First-principles data

Calculations on Ni3Sn4 [C2/m, No. 12] with AM05+SOC yield a D(E) averaged from about 0.2 eV below to about 0.2 eV above EF of 0.420 states/eV per atom.
Calculations on CaLaN4 [C2] with r2SCAN+SOC yield a D(E) averaged from about 0.2 eV below to about 0.2 eV above EF of 0.479 states/eV per atom.
With r2SCAN+SOC, we obtain for HfV2N [P4/nmm] a D(E) averaged from about 0.2 eV below to about 0.2 eV above EF of 0.825 states/eV per atom.
With LDA, we obtain for ZnZrTa [Cmme, No. 67] a D(E) averaged from about 0.2 eV below to about 0.2 eV above EF of 0.879 states/eV per atom.
Calculations on V3Se [Pm-3n, No. 223] (lattice fixed to that of Nb3Se) with PBEsol yield a D(E) averaged from about 0.2 eV below to about 0.2 eV above EF of 0.945 states/eV per atom.
With r²SCAN, we obtain for K2SnSTe2 [P3m1, No. 156] a D(E) averaged from about 0.2 eV below to about 0.2 eV above EF of 0.703 states/eV per atom, a C11 of 28.09 GPa, a C12 of 31.23 GPa, a C13 of 17.41 GPa, a C33 of 53.80 GPa and a C44 of 16.99 GPa.
Calculations on Nb4N2PAs [P-6m2] with LDA yield a D(E) averaged from about 0.2 eV below to about 0.2 eV above EF of 0.462 states/eV per atom.
Calculations on Cu2In3 [P-3m1, No. 164] with r²SCAN yield a D(E) averaged from about 0.2 eV below to about 0.2 eV above EF of 0.364 states/eV per atom.
With r2SCAN+SOC, we obtain for Mo5Cu [P4/mmm, No. 123] a D(E) averaged from about 0.2 eV below to about 0.2 eV above EF of 0.808 states/eV per atom.
Calculations on CoPd7 [Fm-3m, No. 225] with HSE06 yield a D(E) averaged from about 0.2 eV below to about 0.2 eV above EF of 0.485 states/eV per atom, a spin polarisation of the electronic states near the Fermi level of -67.28 % and a largest single-site spin moment (m_max) of 2.586 μ_B.
Calculations on TaIrAl [P-62m, No. 189] with LDA yield a D(E) averaged from about 0.2 eV below to about 0.2 eV above EF of 0.397 states/eV per atom.
With MS0, we obtain for La2RhNiB2N2 [P-4m2] a D(E) averaged from about 0.2 eV below to about 0.2 eV above EF of 0.265 states/eV per atom.